crystal, space group, case, method, result
Sn2MgNa6, "C2/m, monoclinic", -, DFT-r2SCAN, density of electronic states g(E) within roughly 0.2 eV on either side of the Fermi level 0.050 states/eV per atom
L12 Pt3Mn, "Pm-3m, cubic", "(311) slab, 5.8 Å film", DFT (LDA), density of electronic states g(E) within roughly 0.2 eV on either side of the Fermi level 1.085 states/eV per atom; degree of spin polarisation around EF 17.05 %; largest on-site spin moment 4.000 μB